Simulation summary

crystal; space group; case; method; remark; ΔE_sub [eV]
TaMoCo4; No. 216; gold atom occupying a cobalt lattice site, 1 out of 16; r²SCAN; doubtful: it includes the strain energy of another functional's geometry; 0.99
In2PSb; No. 156; germanium atom occupying an antimony lattice site, 1 out of 9; PW91; doubtful: it includes the strain energy of another functional's geometry; 0.48
SrZrB4C4; No. 83; yttrium atom occupying a strontium lattice site, 1 out of 4; SevenNet-l3i5 (machine-learned potential); -; -1.46
Ti2NbAlC2; No. 156; molybdenum atom occupying a niobium lattice site (6-fold site), 1 out of 8; GGA-PBE; -; 0.92
Ge2Si3C3Sn2; No. 156; nitrogen atom occupying a carbon lattice site (site 1 of 3), 1 out of 9; PET-OMAD-S (machine-learned potential); -; -0.85
SrGa2; No. 191; barium atom occupying a strontium lattice site, 1 out of 8; PET-MAD-S 1.6 (machine-learned potential); -; 0.16
zinc-blende AlN; -; scandium atom occupying an aluminum lattice site, 1 out of 27; DFT-LDA; doubtful: it includes the strain energy of another functional's geometry; 0.31
Mg2Zn3O5; No. 8; iron atom occupying a zinc lattice site (site 2 of 3), 1 out of 9; SCAN; doubtful: it includes the strain energy of another functional's geometry; 0.97
HfZr5N6; No. 10; oxygen atom occupying a nitrogen lattice site (site 2 of 4), 1 out of 12; GGA-PBE; doubtful: it includes the strain energy of another functional's geometry; -1.31
TaW5Mo2; No. 6; iron atom occupying a tungsten lattice site (next to 2 Mo and 6 W), 1 out of 20; PET-OMat-S (machine-learned potential); -; 1.01
Zn2SSe; No. 115; aluminum atom occupying a zinc lattice site (next to 4 S), 1 out of 16; vdW-DF2; doubtful: it includes the strain energy of another functional's geometry; 0.22
CuAlCr4S8; No. 119; cobalt atom occupying a chromium lattice site, 1 out of 8; PET-OMat-S (machine-learned potential); -; 1.06
CuPt-ordered Ga2AsSb; No. 160; mercury atom occupying a gallium lattice site (next to 3 As and 1 Sb), 1 out of 14; GGA-PBE; doubtful: it includes the strain energy of another functional's geometry; 0.90
Si2GeN4; No. 11; carbon atom occupying a nitrogen lattice site (site 2 of 4), 1 out of 16; MS2; doubtful: it includes the strain energy of another functional's geometry; 3.34
RhAl3; No. 123; nickel atom occupying a rhodium lattice site, 1 out of 8; SevenNet-0 (machine-learned potential); -; 1.03
GaAlO3; No. 161; germanium atom occupying an aluminum lattice site, 1 out of 8; DFT-LDA; doubtful: it includes the strain energy of another functional's geometry; 6.42
TiNb2N3; No. 11; vanadium atom occupying a titanium lattice site, 1 out of 4; r²SCAN; -; 1.31
HfTa4C5; No. 166; titanium atom occupying a hafnium lattice site, 1 out of 4; r²SCAN; -; 0.22
SrCdF4; No. 166; silver atom occupying a strontium lattice site, 1 out of 4; GGA-PBE; doubtful: it includes the strain energy of another functional's geometry; 8.65
rutile ZnF2; -; copper atom occupying a zinc lattice site, 1 out of 8; GGA-PBE; -; 2.54
tetragonal PtO; -; gold atom occupying a platinum lattice site, 1 out of 16; GGA-PBEsol; doubtful: it includes the strain energy of another functional's geometry; 0.53
ZrSnSe4; No. 10; bismuth atom occupying a tin lattice site, 1 out of 4; vdW-DF-C09; doubtful: it includes the strain energy of another functional's geometry; 0.31
RuNiAl2; No. 225; manganese atom occupying a nickel lattice site, 1 out of 8; MS2; doubtful: it includes the strain energy of another functional's geometry; 0.60
Mo6InAs; No. 200; gallium atom occupying an indium lattice site, 1 out of 4; r²SCAN+SOC; -; -1.46